First-principles data

W(110) (clean surface), HfCl4 adsorbed on a full inhibitor layer of acetic acid (bound by AcOH → C2H3O2* + ½ H2; 7.4 per nm²), 1.48 nm² cell
functional: optB88-vdW//r2SCAN+rVV10
remark: not checked against measurements
adsorption energy for molecular (undissociated) adsorption, negative if favourable: -1.00 eV

Cu(111) (clean surface), bis(ethylcyclopentadienyl)ruthenium adsorbed on a full inhibitor layer of 1,3-dimethylimidazol-2-ylidene (bound by IMe → C5H7N2* + ½ H2; 3.4 per nm²), 1.48 nm² cell
functional: optB88-vdW//r2SCAN+rVV10
remark: not checked against measurements
adsorption energy for molecular (undissociated) adsorption, negative if favourable: -0.86 eV

amorphous Si3N4 surface with 4.3 NH2 nm⁻² and 4.3 NH nm⁻², RuO4 adsorbed on a full inhibitor layer of methanesulfonic acid (bound by MeSO3H + NH2* → CH3SO3* + NH3; 3.4 per nm²), 1.16 nm² cell
functional: r2SCAN+rVV10
remark: not checked against measurements; one patch of a glass that a learned potential made; the slab has a lower form
adsorption energy for molecular (undissociated) adsorption, negative if favourable: -0.63 eV

amorphous SiO2 with 4.1 OH per 100 Å² of surface, (1,3-cyclohexadiene)(p-cymene)ruthenium adsorbed on a full inhibitor layer of bis(dimethylamino)dimethylsilane (bound by SiMe2(NMe2)2 + H* → SiC4H12N* + C2H7N; 2.1 per nm²), 1.45 nm² cell
functional: ωB97M-V//r2SCAN+rVV10
remark: not checked against measurements; one patch of a glass that a learned potential made; the slab has a lower form
adsorption energy for molecular (undissociated) adsorption, negative if favourable: -1.08 eV

bare TiN(100) surface, 3-hexyne adsorbed, 1.16 nm² cell
functional: r2SCAN+rVV10
remark: not checked against measurements
adsorption energy for molecular (undissociated) adsorption, negative if favourable: -1.14 eV

bare Mo(110), H2 adsorbed on a full inhibitor layer of chlorotrimethylsilane (bound by SiMe3Cl → SiC3H9* + Cl*; 2.0 per nm²), 1.54 nm² cell
functional: RPBE//r2SCAN+rVV10
remark: r2SCAN+rVV10 missed its lab check on layers' densities and losses
adsorption energy for molecular (undissociated) adsorption, negative if favourable: 0.10 eV

Ru(10-10) (clean surface), H2 adsorbed, 0.92 nm² cell
functional: RPBE//r2SCAN+rVV10
remark: not checked against measurements; its electronic state is in doubt; r2SCAN+rVV10's magnetism here may be an artefact; the adsorbed molecule has a nearly broken bond
adsorption energy for molecular (undissociated) adsorption, negative if favourable: -0.36 eV

amorphous Al2O3 with 7.2 OH per 100 Å² of surface, MoO2Cl2 adsorbed on a full inhibitor layer of aniline (bound by aniline + OH* → C6H6N* + H2O; 4.5 per nm²), 1.11 nm² cell
functional: rev-vdW-DF2//r2SCAN+rVV10
remark: not checked against measurements; one patch of a glass that a learned potential made; the slab has a lower form
adsorption energy for molecular (undissociated) adsorption, negative if favourable: -0.26 eV

OH-covered Cu2O(100) (5.6 bridging OH per nm²), a model for native Cu oxide, tetrakis(dimethylamido)hafnium adsorbed on a full inhibitor layer of acetylacetone (enol) (bound by Hacac + OH* → C5H7O2* + H2O; 2.8 per nm²), 1.43 nm² cell
functional: HSE06-D3(BJ)//r2SCAN+rVV10
remark: not checked against measurements
adsorption energy for molecular (undissociated) adsorption, negative if favourable: -0.65 eV

bare WC(0001), ending in W, (dimethylamino)trimethylsilane adsorbed, 0.88 nm² cell
functional: optB88-vdW//r2SCAN+rVV10
remark: not checked against measurements; a lower, reacted state exists
adsorption energy for molecular (undissociated) adsorption, negative if favourable: -1.19 eV

bare C54-TiSi2(001), butanethiol adsorbed, 1.57 nm² cell
functional: optB88-vdW//r2SCAN+rVV10
remark: not checked against measurements; the slab has a lower form
adsorption energy for molecular (undissociated) adsorption, negative if favourable: -1.43 eV

m-ZrO2(-111) hydroxylated with 4.5 bridging OH nm⁻², MoO2Cl2 adsorbed on a full inhibitor layer of trimethoxy(propyl)silane (bound by Si(nPr)(OMe)3 + H* → SiC5H13O2* + CH4O; 2.3 per nm²), less one molecule per cell,, 1.33 nm² cell
functional: optB88-vdW//r2SCAN+rVV10
remark: not checked against measurements
adsorption energy for molecular (undissociated) adsorption, negative if favourable: -2.33 eV